Computed values

At the SCAN+rVV10 level, MgPt8 (I4/mmm) (remark: doubtful: it includes the strain energy of another functional's geometry) shows a heat of formation of -0.3 eV/atom.

According to r²SCAN, Zr2MnS4 (#227) (spins ferromagnetic) (remark: doubtful: it includes the strain energy of another functional's geometry) has a heat of formation of -1.6 eV/atom.

According to GGA-PBEsol, GaNbO4 (#30) has a heat of formation of -2.4 eV/atom.

At the GGA-PBEsol level, CoNiGeSi (Pm) shows a heat of formation of -0.5 eV/atom.

According to GGA-PBEsol, CrCo2 (#62) has a heat of formation of 0.0 eV/atom.

According to DFT-LDA, AuNiS2 (#13) (remark: doubtful: it includes the strain energy of another functional's geometry) has a heat of formation of -0.3 eV/atom.

According to GGA-PBEsol, LaScO (P4/nmm) has a heat of formation of -1.7 eV/atom.

According to MACE-MPA-0 (machine-learned potential), Mn3Cu5 (#10) has a heat of formation of 0.1 eV/atom.